First-principles data

Q: What does DFT-r2SCAN give for Sr3YSb3 (R3, No. 146) (no spin)?
A: The formation energy per atom is -1.3 eV per atom.

Task: estimate the DFT-r2SCAN result for a (011)-oriented surface of LiInSnSe4 (I2_12_12_1, No. 24).
Answer: surface energy γ 0.4 J/m^2

Task: estimate the HSE06 fit to orders, Monte Carlo result for CrTeI (I4_1md, No. 109) (transition: Curie).
Answer: Curie temperature from HSE06 energy mapping 242 K

Task: estimate the r2SCAN+rVV10 result for LiAgAl2Te4 (I-4, No. 82).
Answer: incompressibility 40 GPa